DFT results

Formula & System & Functional & Remark & Result \\
\hline
adsorbate-free wurtzite-type ZnO(10-10) & surface Zn atom (bonded to H and 2 O; 0.3 Å above the adsorbate-free surface's top heavy atom) beside reacted Si2H6 (split into H4Si2 (on O and Zn) and 2 × H (on Zn)), surface concentration Γ = 0.75 nm⁻² & PBEsol ΔSCF on r2SCAN+rVV10 geometries & its lab check passed, but had no case like this; other products may be lower & XPS chemical shift of Zn 2p3/2 from the substrate component 0.47 eV \\
Ga dangling bond (backed by two As and one O) with added NH2 near the interface of Al2O3 on cation-terminated In0.5Ga0.5As(001) & In0.5Ga0.5As side of interface 2 with Al2O3 (lower In0.5Ga0.5As(001) face, cation-terminated), distance 0.3 Å & HISS & one site in one model; the site was built around H, so may be tight; a lower structure may be missing; the passivant also bonds to other atoms; not checked against measurements & free-radical NH2 binding energy (positive for binding), total charge 0 unchanged 3.52 eV; Eb(NH2) relative to the isolated NH2 radical, Eb > 0 if bound, EF = EV of In0.5Ga0.5As 2.13 eV; Eb relative to an isolated NH2 radical (positive if bound), EF at midgap of In0.5Ga0.5As 2.54 eV; energy released on binding a free NH2 radical, EF at the CBM of In0.5Ga0.5As 2.96 eV \\
4H-SiC(000-1)–H (one H per topmost C) after I substitution at 12.2 sites per nm² & 0.98 nm^2 surface supercell & r2SCAN+rVV10 & a rebuilt layer, which a real surface needn't reach; on the hexagonally stacked one of this polytype's two terraces & mean QTAIM (Bader) atomic charge of added I bonded to 1 Si -0.52 e; average I–Si bond length of added I bonded to 1 Si 2.443 Å \\
clean (2 × 1) Ge(001) surface & band of the Ge-H stretch of GeH bonded to three Ge (one mode per cell) at the reacting site after the step PH3(g) → PH2* + H* (at the two atoms of one dimer (bare Ge and bare Ge)), supercell cross-section 2.6 nm² & r2SCAN+rVV10 & not checked against measurements; the product may have lower forms & per-cell infrared absorption intensity for light polarized normal to the surface 21 km/mol \\